Q: What does r²SCAN on HSE06 geometries give for a sodium atom occupying a gallium lattice site in alpha-GaN (charge +1, spin 3/2, about C3v symmetry, nucleus: Ga with 4 N at 1.93 to 1.94 Å, 1.94 Å from the atom with the most spin, mean of 6 alike) (remark: the isotropic part lacks core polarization; in a test radical the isotropic part was over 25% off the all-electron value)?
A: The isotropic hf interaction constant a of ⁶⁹Ga is -33.3 MHz and the axial hyperfine coupling constant b of ⁶⁹Ga (with A∥ = a + 2b) is 0.60 MHz.

Q: What does HSE give for the vacancy–tungsten complex (V_Zn–W_In) in monoclinic GaInO4Zn in P2/m, monoclinic (Ga and Zn ordered in rows, charge +2, spin 1/2, on the In site with 6 O at a mean 2.19 Å, about C1 symmetry, nucleus: Ga with 5 O at 1.87 to 2.18 Å, 1.87 Å from the atom with the most spin) (remark: not fully relaxed; the isotropic part lacks core polarization)?
A: The isotropic hf interaction constant a of ⁶⁹Ga is -102 MHz and the axial hyperfine coupling constant b of ⁶⁹Ga (with A∥ = a + 2b) is -0.72 MHz.

Q: What does PBEsol on HSE06 geometries give for a vacancy of Ga in beta-Ga2O3 in C2/m (charge -1, spin 1, on the Ga site with 4 O at a mean 1.84 Å, about C2h symmetry, nucleus: Ga with 4 O at 1.82 to 1.86 Å, 4.28 Å from the atom with the most spin, mean of 2 alike) (remark: the isotropic part lacks core polarization)?
A: The isotropic hf interaction constant a of ⁶⁹Ga is -3.93 MHz and the axial hyperfine coupling constant b of ⁶⁹Ga (with A∥ = a + 2b) is 0.22 MHz.